HSE06 predicts that NaUCl5 (C2/c) has a calculated band gap of 3.35 eV.
r2SCAN predicts that La4RhIn3 (P4/mmm) has a ρλ along the worst axis of 38.2 ×10⁻¹⁶ Ω m² and a charge-current spin polarization P_j of -8 %.
r²SCAN+U gives CrSnIrO6 (P4_2nm) a bulk/shear modulus ratio of 2.14, a longitudinal wave speed c_L of 6.92 km s⁻¹, a sound velocity v_T (shear mode) of 3.71 km s⁻¹, a mean sound speed of 4.14 km s⁻¹, a Debye temperature of 556 K and a minimum lattice thermal conductivity κ_min of 1.6 W/(m K).
r²SCAN+rVV10 shifted to the HSE06 gap gives BiThNTe2 (P4/nmm) a calculated onset energy in excess of the band gap E_g of 0.22 eV, an optical absorption edge at 10 μm⁻¹ (direct transitions only) of 1.02 eV, an absorption coefficient at 589 nm from direct transitions of 48 per μm and a limiting efficiency of a 0.5-micrometre-thick solar cell based on the direct absorption spectrum of 18.2 %.
r2SCAN predicts that Hf4GaP (P4/mcc) has a mean atoms-in-molecules (AIM) basin volume for Hf of 17.9 Å³, a mean atoms-in-molecules (AIM) basin volume for Ga of 20.2 Å³ and a mean atoms-in-molecules (AIM) basin volume for P of 19.5 Å³.
r2SCAN gives HfNiSb (P-6m2) a density of states at the Fermi level of 0.68 per eV per atom.
r²SCAN+rVV10 gives Na2Sr3NpS6 (C2/m) a formation energy relative to the convex hull of 28 meV/atom, a cohesive energy per atom of 4.70 eV/atom, a calculated density of 4.12 g cm⁻³ and a formation energy with SOC of -2.073 eV/atom.
r2SCAN predicts that Sr4Mg3Zn2 (C2/m) has a shear elastic modulus of 12.1 GPa, an elastic modulus (E) of 30.6 GPa, a Poisson ratio (ν) of 0.26, a calculated density of 3.06 g cm⁻³, a bulk modulus of elasticity of 20.7 GPa and a universal elastic anisotropy (A_U) of 1.1.
r²SCAN+rVV10 gives Sr3InO (C2/c) a hyperbolic bandwidth of 0.14 eV and a ⟨ε_2^inter⟩ (800–2500 nm) of 20.
r2SCAN gives Sc3IrGa3Si2 (P-62m) a ⟨ε_2^inter⟩ (800–2500 nm) of 16.
r²SCAN+U gives CaNi(SO4)2 (C2/m) a mean-field transition temperature T_MF of 8.9 K, a Curie-Weiss temperature θ_CW of -9.5 K, a spin-wave bandwidth of 2.4 meV and a maximum spin-wave velocity of 1.8 km s⁻¹.
r²SCAN+rVV10 gives Sr3Pd (Cmcm) a ρλ along the worst axis of 75.1 ×10⁻¹⁶ Ω m².
r2SCAN predicts that the 193Ir Mössbauer spectrum of Ir2Ge5 (C2/c) has an Ir isomer shift relative to Ir metal of 0.14 mm/s.
r²SCAN+rVV10 gives C7H9LiO9S (P-1) a band gap pressure coefficient of 113 meV/GPa, a calculated hydrostatic deformation potential of the gap (dE_g/dlnV) of -1.93 eV, a calculated volume deformation potential of the minimum direct band gap of -1.95 eV and a bulk modulus of elasticity of 17.1 GPa.
r2SCAN gives La2IrPdAg (P4/nmm) a V/N of 24.2 Å^3/atom.
r2SCAN gives CsVO2(NO3)2 (P2_12_12_1) an average Bader charge of Cs of 0.95 e, an average Bader charge of V of 2.30 e, an average Bader charge of N of 0.89 e and an average Bader charge of O of -0.63 e.